Simulation summary

According to r2SCAN with HSE06 band edges, Ag on Ga's site in zinc-blende GaAs (F-43m) (remark: further charges may be stable) has a charge-state transition level (0/-) referenced to the VBM of 0.25 eV, a charge-state transition level (0/-) under the CBM of 1.10 eV, a charge-state transition level (-/2-) referenced to the VBM of 0.63 eV and a charge-state transition level (-/2-) under the CBM of 0.72 eV. Measurements on GaAs (F-43m) find a defect level above the valence band of 0.238 eV (single crystal, for Ag, acceptor), a defect level above the valence band of 0.238 eV (for Ag, acceptor, substitutional on Ga site, luminescence) and a defect level above the valence band of 0.238 eV (for Ag, acceptor, second of two levels).
At the hybrid DFT (HSE06) level, the magnesium-silicon pair (Mg_Ga–Si_Ga) in monoclinic gallium oxide shows a μ_spin(q = +1) of 1 μB and a μ_spin(q = 0) of 0 μB.
At the hybrid DFT (HSE06) level, germanium substituting for phosphorus in CaIr2P2 (P3_221) shows a charge-state transition level (0/-) referenced to the VBM of 0.00 eV and a charge-state transition level (0/-) under the CBM of 0.72 eV.
According to DFT (r2SCAN), the (100) surface of MgHfN2 (I4_1/amd) (top layer MgHfN2, then MgHfN2) has a direction-averaged surface stress (tensile positive) of 3.3 N/m.
At the DFT (r2SCAN) level, the (101) surface of ThPS (P4/nmm) (ending in S over P) shows a surface energy per unit area of 0.9 J/m2.
According to r2SCAN+U+rVV10, the (10-1) surface of C6H12CaMnO12 (C2/c) (top layer H (out of 3 H), then 2 H (out of 3 H) and C, from the bulk band edges) has an EA of 2.1 eV.
At the hybrid DFT (HSE06) level, the (100) surface of In8As7P (F-43m) (top layer a half layer of In, then As3P, from the bulk band edges) shows an ionization energy of 4.9 eV.
According to hybrid DFT (HSE06), Si on Al's site in GaAl2P3 (Cc) (site 4a at 0.5 0.08 0.5) has a charge-state transition level (+/0) referenced to the VBM of 2.24 eV and a charge-state transition level (+/0) under the CBM of 0.05 eV.
At the DFT (r2SCAN) level, the (100) surface of Ba4CaMg (P4/mmm) (ending in Ca (out of Ba2Ca) over Ba2Mg) shows a WF of 2.8 eV.
According to DFT (r2SCAN), a neutral barium vacancy in tetragonal BaNi2P4 (under barium-rich conditions) has a defect formation enthalpy ΔHf of 4.1 eV.
According to hybrid DFT (HSE06), the (110) surface of palladium diphosphide (C2/c) (top layer P, then P and Pd, from the bulk band edges) has an ionization energy of 5.6 eV.
According to DFT (r2SCAN), a neutral silver vacancy in Ba2AgZn4Ga3 (P-4m2) (under silver-rich conditions) has a defect formation enthalpy ΔHf of 0.6 eV.
According to DFT (r2SCAN), the (20-1) surface of monoclinic Ba2BiSbO6 (top layer a half layer of Bi, then BaO2) has a surface energy per unit area of 0.8 J/m2.
At the DFT (r2SCAN) level, a random alloy of Hf0.5Zn0.5Rh (Pm-3m) shows an alloy mixing energy E_mix of -167.9 meV per atom, an enthalpic interaction parameter of -1.343 eV per shared site, a crystallographic density Dx of 12.28 g/cc and an excess volume relative to Vegard's law of 0.2 %.
At the r2SCAN+rVV10 level, the (131) surface of lead selenide (Cmcm) (top layer PbSe, then PbSe, from the bulk band edges) shows an ionization energy of 4.9 eV.
According to hybrid DFT (HSE06), Tb on Cd's site in Cu2CdSiTeSe3 (Cm) (remark: 4f levels left out) has a charge-state transition level (+/0) referenced to the VBM of 1.36 eV and a charge-state transition level (+/0) under the CBM of 0.01 eV.
At the DFT (r2SCAN) level, the (0001) surface of AlB2-type yttrium disilicide (top layer a half layer of Si, then Y) shows an outward relaxation of surface Si atoms relative to the slab center of -0.17 Å.
According to DFT (r2SCAN), a neutral aluminum vacancy in Ca3AlO (Pm-3m) (under aluminum-rich conditions) has a formation energy without structural relaxation of 1.22 eV and a total magnetic moment change ΔM of -1.5 μB.
At the DFT (r2SCAN) level, the (001) surface of Ca3Ga4Ge2 (C2/m) (top layer Ga, then Ca) shows a direction-averaged surface stress (tensile positive) of 1.0 N/m.
At the DFT (r2SCAN) level, magnesium dissolved at low concentration in CaPdIn2 (Cmcm) (remark: it replaces In) shows a heat of solution ΔH_sol at the solubility limit of 0.05 eV and a ΔV on adding the solute of 0.1 Å³ per solute atom.
At the hybrid DFT (HSE06) level, tin substituting for antimony in α-silver antimony sulfide (C2/c) shows a charge-state transition level (0/-) referenced to the VBM of 0.64 eV and a charge-state transition level (0/-) under the CBM of 1.48 eV.
According to DFT (r2SCAN), the (100) surface of Fe2CrSi (Fm-3m) (top layer CrSi, then 2 Fe, from the bulk band edges) has an EA of 3.4 eV.
At the r2SCAN+rVV10 level, the (010) surface of CaB3O3(OH)5·H2O (P-1) (ending in H (out of O2H) over H, 2 O (out of O2H) and H) shows a surface energy per unit area of 0.3 J/m2.
According to r2SCAN+rVV10 with HSE06 band edges, Te vacancy in SrCa3Te4 (Cmmm) (site 4i at 0 0.25 0) (remark: further charges may be stable) has a no. of unpaired electrons for defect charge +2 of 0.00, a no. of unpaired electrons for defect charge +1 of 1 and a no. of unpaired electrons for defect charge 0 of 0.00.